Simulation summary

* platinum (No. 225), arsenic replacing platinum at the intrinsic stacking fault on the (111) plane: r2SCAN (remark: this method missed its lab check; a lower structure may be missing) Δγ per 1% of sites (dilute random solution estimate) -13.9 mJ/m²